The (100) surface of BiSbSe3 in Pnma (17.4 Å film) was studied in MACE-MPA-0 (machine-learned potential), where its surface energy per unit area equals 0.1 J/m².

a (11-20)-oriented CuPt-ordered In0.5Ga0.5Sb surface (film thickness 11.4 Å) was studied in r²SCAN, where its surface energy per unit area equals 0.5 J/m².